r²SCAN predicts that HfZrPdAg (P4mm) has an electric field gradient Vzz at Ag of -4.36 ×10²¹ V/m² and an asymmetry parameter of the electric field gradient at Ag of 0.00.
r²SCAN predicts that Ir1 Ni3 (Pm-3m) has an electric field gradient Vzz at Ni of 2.23 ×10²¹ V/m², an asymmetry parameter of the electric field gradient at Ni of 0.00, an absolute value of the nuclear quadrupole coupling constant of nickel of 8.75 MHz, a highest NQR transition frequency for Ni of 4.37 MHz and an electric field gradient Vzz at Ir of 0.00 ×10²¹ V/m².
r2SCAN+U predicts that As1 C1 Cr1 Na2 O7 (P21/m) has an electric field gradient Vzz at Na of 1.24 ×10²¹ V/m², an asymmetry parameter of the electric field gradient at Na of 0.61, an absolute value of the nuclear quadrupole coupling constant of sodium of 3.11 MHz, a highest NQR transition frequency for Na of 1.65 MHz, an electric field gradient Vzz at Cr of 0.65 ×10²¹ V/m² and an asymmetry parameter of the electric field gradient at Cr of 0.16.
r²SCAN predicts that Al1 Ru4 Si3 (I4/mmm) has an electric field gradient Vzz at Ru of -1.10 ×10²¹ V/m², an asymmetry parameter of the electric field gradient at Ru of 0.51, an absolute value of the nuclear quadrupole coupling constant of ruthenium of 12.3 MHz, a highest NQR transition frequency for Ru of 3.51 MHz, an electric field gradient Vzz at Al of -0.13 ×10²¹ V/m² and an asymmetry parameter of the electric field gradient at Al of 0.00.